We ran DFT (PBEsol) on substitutional As on the N site in wurtzite InN (zero net charge) and found that its nearest-neighbor As–In distance (3 In atoms) is 2.47 angstrom and its 4th shortest As–In interatomic distance is 2.49 angstrom.